At the LDA level, monoclinic Pb₆Se₂STe₃ (Cm, no. 8) (remark: doubtful: it includes the strain energy of another functional's geometry) shows a heat of formation of -0.42 eV atom⁻¹.
According to PBE+D3(BJ), a 2D slab of trigonal TiSeTe (P3m1, no. 156) (number of layers: 3) has a D(E) averaged from about 0.2 eV below to about 0.2 eV above E_F of 0.421 states/eV per atom.
According to LDA, the (100) surface of TaMnGe4 (C2/m) (12.2 Å film) has a net magnetization of 0.20 μ_B/atom.
At the MACE-MPA-0+D3(BJ) (machine-learned potential) level, Ga6As5N (P31m) shows a VRH shear modulus G of 32.32 GPa, a VRH Young's modulus of 83.82 GPa, a highest Γ-point phonon frequency of the simulation cell of 399.1 cm-1, a mixing energy relative to GaN and GaAs in the P63mc structure of 92.35 meV per atom, a Poisson's ratio (Hill) of 0.297 and a Vickers hardness (empirical model) of 4.881 GPa.